Formula  Space group  Theory  Magnetization M [μB/atom]
Tl₄FeF₇  F4̄3m, #216  PBE+U  0.42